Simulation summary

r2SCAN-L run on Sc8Mg3ZnGa4 (Pm-3m) (remark: doubtful: it includes the strain energy of another functional's geometry) finished: energy of mixing from Sc2ZnGa and Sc2MgGa in the Fm-3m structure = -1.304 meV/atom